Calculated properties

Within MVS, L21 Co₂FeAl is found to have a net magnetization of 1.4 μB per atom. In experiments on it, the saturation moment per atom is 1.32 μB (low temperature compared to Tc, SQUID magnetometry).
K₂AuCoO₄ [Pm] was studied in HSE06, where its net magnetization equals 0.0 μB per atom.